DFT results

- barium gallium hafnium oxide Ba3Ga2HfO8 [P-3m1], conduction electrons: r2SCAN with spin–orbit coupling Seebeck coefficient (1e+18 cm⁻³ doping, 600 K) -477 μV K⁻¹, Seebeck coefficient (1e+19 cm⁻³ doping, 600 K) -282 μV K⁻¹, Seebeck coefficient (1e+20 cm⁻³ doping, 600 K) -111 μV K⁻¹, Seebeck coefficient (1e+21 cm⁻³ doping, 600 K) -54 μV K⁻¹
- CuGa3As2Se2 [P-4m2], positive charge carriers (holes): HSE06 with spin–orbit coupling Seebeck coefficient (1e+18 cm⁻³ doping, 600 K) 588 μV K⁻¹, Seebeck coefficient (1e+19 cm⁻³ doping, 600 K) 392 μV K⁻¹, Seebeck coefficient (1e+20 cm⁻³ doping, 600 K) 212 μV K⁻¹, Seebeck coefficient (1e+21 cm⁻³ doping, 600 K) 82 μV K⁻¹
- copper gallium aluminum selenide Cu3GaAl2Se6 [C2], conduction electrons: HSE06 with spin–orbit coupling Seebeck coefficient (1e+18 cm⁻³ doping, 600 K) -348 μV K⁻¹, Seebeck coefficient (1e+19 cm⁻³ doping, 600 K) -166 μV K⁻¹, Seebeck coefficient (1e+20 cm⁻³ doping, 600 K) -50 μV K⁻¹
- YSF [P63/mmc], holes: HSE06 with spin–orbit coupling Seebeck coefficient (1e+18 cm⁻³ doping, 600 K) 629 μV K⁻¹, Seebeck coefficient (1e+19 cm⁻³ doping, 600 K) 432 μV K⁻¹, Seebeck coefficient (1e+20 cm⁻³ doping, 600 K) 246 μV K⁻¹, Seebeck coefficient (1e+21 cm⁻³ doping, 600 K) 84 μV K⁻¹
- hafnium titanium platinum antimonide HfTi2Pt4Sb4 [I-42m], positive charge carriers (holes): r2SCAN with spin–orbit coupling (remark: The undoped crystal's own electrons and holes change the coefficient by 10 μV/K or more up to 10¹⁹ per cm³ at 900 K, and the second set's often at heavier doping and lower temperature too. Those values hang on the gap, and on giving electrons and holes the same relaxation time. HSE06 gives these bands a gap of 1.36 eV) Seebeck coefficient (1e+18 cm⁻³ doping, 600 K) 703 μV K⁻¹, Seebeck coefficient (1e+19 cm⁻³ doping, 600 K) 506 μV K⁻¹, Seebeck coefficient (1e+20 cm⁻³ doping, 600 K) 313 μV K⁻¹, Seebeck coefficient (1e+21 cm⁻³ doping, 600 K) 141 μV K⁻¹
- MgCdGe2As4 [I-4], positive charge carriers (holes): r2SCAN with spin–orbit coupling (remark: The undoped crystal's own electrons and holes change the coefficient by 10 μV/K or more up to 10¹⁸ per cm³ at 900 K, and the second set's often at heavier doping and lower temperature too. Those values hang on the gap, and on giving electrons and holes the same relaxation time. r2SCAN usually makes a gap too narrow. HSE06 gives these bands a gap of 1.10 eV) Seebeck coefficient (1e+18 cm⁻³ doping, 600 K) 556 μV K⁻¹, Seebeck coefficient (1e+19 cm⁻³ doping, 600 K) 364 μV K⁻¹, Seebeck coefficient (1e+20 cm⁻³ doping, 600 K) 201 μV K⁻¹, Seebeck coefficient (1e+21 cm⁻³ doping, 600 K) 86 μV K⁻¹
- zinc indium telluride Zn3In2Te6 [R3], positive charge carriers (holes): r2SCAN with spin–orbit coupling (remark: The undoped crystal's own electrons and holes change the coefficient by 10 μV/K or more up to 10¹⁸ per cm³ at 900 K, and the second set's often at heavier doping and lower temperature too. Those values hang on the gap, and on giving electrons and holes the same relaxation time. r2SCAN usually makes a gap too narrow. HSE06 gives these bands a gap of 1.25 eV) Seebeck coefficient (1e+18 cm⁻³ doping, 600 K) 574 μV K⁻¹, Seebeck coefficient (1e+19 cm⁻³ doping, 600 K) 377 μV K⁻¹, Seebeck coefficient (1e+20 cm⁻³ doping, 600 K) 189 μV K⁻¹, Seebeck coefficient (1e+21 cm⁻³ doping, 600 K) 57 μV K⁻¹
- MgGeP2 [I-42d], conduction electrons: r2SCAN with spin–orbit coupling Seebeck coefficient (1e+18 cm⁻³ doping, 600 K) -610 μV K⁻¹, Seebeck coefficient (1e+19 cm⁻³ doping, 600 K) -412 μV K⁻¹, Seebeck coefficient (1e+20 cm⁻³ doping, 600 K) -223 μV K⁻¹, Seebeck coefficient (1e+21 cm⁻³ doping, 600 K) -91 μV K⁻¹
- Ca4Te2SeS [P2/m], positive charge carriers (holes): HSE06 with spin–orbit coupling Seebeck coefficient (1e+18 cm⁻³ doping, 600 K) 489 μV K⁻¹, Seebeck coefficient (1e+19 cm⁻³ doping, 600 K) 295 μV K⁻¹, Seebeck coefficient (1e+20 cm⁻³ doping, 600 K) 132 μV K⁻¹, Seebeck coefficient (1e+21 cm⁻³ doping, 600 K) 55 μV K⁻¹
- bismuth indium sulfide Bi3In3S8 [R-3m], conduction electrons: r2SCAN with spin–orbit coupling (remark: The undoped crystal's own electrons and holes change the coefficient by 10 μV/K or more up to 10²⁰ per cm³ at 300 K, up to 10²¹ at 600 K and up to 10²¹ at 900 K, and the second set's often at heavier doping and lower temperature too. Those values hang on the overlap, and on giving electrons and holes the same relaxation time. r2SCAN can close a real gap. HSE06 gives these bands no gap) Seebeck coefficient (1e+18 cm⁻³ doping, 600 K) -4 μV K⁻¹, Seebeck coefficient (1e+19 cm⁻³ doping, 600 K) -4 μV K⁻¹, Seebeck coefficient (1e+20 cm⁻³ doping, 600 K) -4 μV K⁻¹, Seebeck coefficient (1e+21 cm⁻³ doping, 600 K) 0 μV K⁻¹
- bismuth scandium sulfide Bi3ScS6 [P2_1/m], positive charge carriers (holes): HSE06 with spin–orbit coupling Seebeck coefficient (1e+18 cm⁻³ doping, 600 K) 604 μV K⁻¹, Seebeck coefficient (1e+19 cm⁻³ doping, 600 K) 406 μV K⁻¹, Seebeck coefficient (1e+20 cm⁻³ doping, 600 K) 217 μV K⁻¹, Seebeck coefficient (1e+21 cm⁻³ doping, 600 K) 87 μV K⁻¹
- La4N2Se3 [C2/c], positive charge carriers (holes): HSE06 with spin–orbit coupling Seebeck coefficient (1e+18 cm⁻³ doping, 600 K) 734 μV K⁻¹, Seebeck coefficient (1e+19 cm⁻³ doping, 600 K) 535 μV K⁻¹, Seebeck coefficient (1e+20 cm⁻³ doping, 600 K) 338 μV K⁻¹, Seebeck coefficient (1e+21 cm⁻³ doping, 600 K) 146 μV K⁻¹
- η-TiNi3 [P6_3/mmc], conduction electrons: HSE06 with spin–orbit coupling Seebeck coefficient (1e+18 cm⁻³ doping, 600 K) 19 μV K⁻¹, Seebeck coefficient (1e+19 cm⁻³ doping, 600 K) 19 μV K⁻¹, Seebeck coefficient (1e+20 cm⁻³ doping, 600 K) 18 μV K⁻¹, Seebeck coefficient (1e+21 cm⁻³ doping, 600 K) 12 μV K⁻¹
- scandium gallium oxide Sc3GaO6 [R-3], positive charge carriers (holes): r2SCAN with spin–orbit coupling Seebeck coefficient (1e+18 cm⁻³ doping, 600 K) 816 μV K⁻¹, Seebeck coefficient (1e+19 cm⁻³ doping, 600 K) 617 μV K⁻¹, Seebeck coefficient (1e+20 cm⁻³ doping, 600 K) 419 μV K⁻¹, Seebeck coefficient (1e+21 cm⁻³ doping, 600 K) 225 μV K⁻¹
- barium strontium chromium oxide BaSrCr2O8 [R-3], positive charge carriers (holes): HSE06 with spin–orbit coupling Seebeck coefficient (1e+18 cm⁻³ doping, 600 K) 849 μV K⁻¹, Seebeck coefficient (1e+19 cm⁻³ doping, 600 K) 650 μV K⁻¹, Seebeck coefficient (1e+20 cm⁻³ doping, 600 K) 452 μV K⁻¹, Seebeck coefficient (1e+21 cm⁻³ doping, 600 K) 255 μV K⁻¹
- SrSi7N10 [Pc], conduction electrons: r2SCAN with spin–orbit coupling Seebeck coefficient (1e+18 cm⁻³ doping, 600 K) -488 μV K⁻¹, Seebeck coefficient (1e+19 cm⁻³ doping, 600 K) -293 μV K⁻¹, Seebeck coefficient (1e+20 cm⁻³ doping, 600 K) -122 μV K⁻¹, Seebeck coefficient (1e+21 cm⁻³ doping, 600 K) -52 μV K⁻¹
- TeS2 [C2], holes: HSE06 with spin–orbit coupling Seebeck coefficient (1e+18 cm⁻³ doping, 600 K) 627 μV K⁻¹, Seebeck coefficient (1e+19 cm⁻³ doping, 600 K) 429 μV K⁻¹, Seebeck coefficient (1e+20 cm⁻³ doping, 600 K) 236 μV K⁻¹, Seebeck coefficient (1e+21 cm⁻³ doping, 600 K) 81 μV K⁻¹
- strontium gallium phosphide Sr3Ga2P4 [Pnnm], conduction electrons: HSE06 with spin–orbit coupling Seebeck coefficient (1e+18 cm⁻³ doping, 600 K) -567 μV K⁻¹, Seebeck coefficient (1e+19 cm⁻³ doping, 600 K) -370 μV K⁻¹, Seebeck coefficient (1e+20 cm⁻³ doping, 600 K) -178 μV K⁻¹, Seebeck coefficient (1e+21 cm⁻³ doping, 600 K) -29 μV K⁻¹
- CaGa2Se2S2 [Cccm], positive charge carriers (holes): HSE06 with spin–orbit coupling Seebeck coefficient (1e+18 cm⁻³ doping, 600 K) 622 μV K⁻¹, Seebeck coefficient (1e+19 cm⁻³ doping, 600 K) 425 μV K⁻¹, Seebeck coefficient (1e+20 cm⁻³ doping, 600 K) 233 μV K⁻¹, Seebeck coefficient (1e+21 cm⁻³ doping, 600 K) 81 μV K⁻¹
- cesium sodium titanium oxide CsNaTiO3 [Cmcm], conduction electrons: HSE06 with spin–orbit coupling Seebeck coefficient (1e+18 cm⁻³ doping, 600 K) -679 μV K⁻¹, Seebeck coefficient (1e+19 cm⁻³ doping, 600 K) -481 μV K⁻¹, Seebeck coefficient (1e+20 cm⁻³ doping, 600 K) -288 μV K⁻¹, Seebeck coefficient (1e+21 cm⁻³ doping, 600 K) -120 μV K⁻¹
- LaF3 [P63/mmc], holes: r2SCAN with spin–orbit coupling Seebeck coefficient (1e+18 cm⁻³ doping, 600 K) 714 μV K⁻¹, Seebeck coefficient (1e+19 cm⁻³ doping, 600 K) 516 μV K⁻¹, Seebeck coefficient (1e+20 cm⁻³ doping, 600 K) 320 μV K⁻¹, Seebeck coefficient (1e+21 cm⁻³ doping, 600 K) 144 μV K⁻¹
- Ga3O3(PO4) [R3m], electrons: r2SCAN with spin–orbit coupling Seebeck coefficient (1e+18 cm⁻³ doping, 600 K) -451 μV K⁻¹, Seebeck coefficient (1e+19 cm⁻³ doping, 600 K) -258 μV K⁻¹, Seebeck coefficient (1e+20 cm⁻³ doping, 600 K) -96 μV K⁻¹
- Sr3Hf2O7 [Ccce], electrons: r2SCAN with spin–orbit coupling Seebeck coefficient (1e+18 cm⁻³ doping, 600 K) -657 μV K⁻¹, Seebeck coefficient (1e+19 cm⁻³ doping, 600 K) -460 μV K⁻¹, Seebeck coefficient (1e+20 cm⁻³ doping, 600 K) -269 μV K⁻¹, Seebeck coefficient (1e+21 cm⁻³ doping, 600 K) -112 μV K⁻¹
- AgCO2 [P2_1/c], positive charge carriers (holes): HSE06 with spin–orbit coupling Seebeck coefficient (1e+18 cm⁻³ doping, 600 K) 832 μV K⁻¹, Seebeck coefficient (1e+19 cm⁻³ doping, 600 K) 633 μV K⁻¹, Seebeck coefficient (1e+20 cm⁻³ doping, 600 K) 435 μV K⁻¹, Seebeck coefficient (1e+21 cm⁻³ doping, 600 K) 236 μV K⁻¹